1. iridium (Ir) (Fm3̄m, cubic), 15-atom triangular iridium adislands on the (111) face, one monolayer in height, in registry with no stacking fault, not reconstructed, 6×6 periodic cell, perimeter of type A steps (square microfacets) for one and type B steps (triangular microfacets) for the other: DFT (PBEsol) (remark: not checked against measurements; includes the corners and the periodic images) energy of the A-step island minus the B-step island's 1030 meV, energy of the A-step island minus the B-step island's (per atomic spacing of perimeter) 62.7 meV